Calculated properties

Task: estimate the r2SCAN meta-GGA result for Ag on Zr's site in monoclinic ZrO2 (space group P21/c) (charge -3, atom: Zr with 7 O at 1.93 to 2.33 Å, 3.9 Å from the defect).
Answer: Bader charge of Zr (ground state) 2.61 e and change in the Bader charge of Zr (from the perfect crystal) -0.05 e